Simulation summary

With kinetic Monte Carlo on the mean of r2SCAN and BEEF-vdW, we obtain for the O adlayer formed by exposing a monolayer of Rh on Ir(111) to 1000 langmuir of O2 at 250 K a θ_O of 0.51 ML.